Calculated properties

According to RPBE//r2SCAN+rVV10, a neutral Ga atom on In's site in clean (110) surface of InAs (1.57 nm² cell) (remark: r2SCAN+rVV10 missed its lab check) has a segregation energy from the 6th layer to the outermost layer, negative when segregation is favoured of 0.05 eV, a segregation energy from the sixth atomic layer to the second atomic layer, negative if favourable of 0.01 eV, a subsurface segregation energy from layer 6 to layer 3, negative if favored of -0.02 eV and a segregation energy from the sixth to the fourth atomic layer, negative if favourable of 0.00 eV. At the HSE06-D3(BJ)//r2SCAN+rVV10 level, a neutral S atom on Si's site in Cl-covered Si(110) (1.25 nm² cell) (remark: r2SCAN+rVV10 missed its lab check; includes a rearrangement of the surface; includes the strain of a crowded layer; other bonds change too; the dopant has lost some of that site's bonds) shows a segregation energy from the 6th layer to the outermost layer, negative when segregation is favoured of -0.49 eV.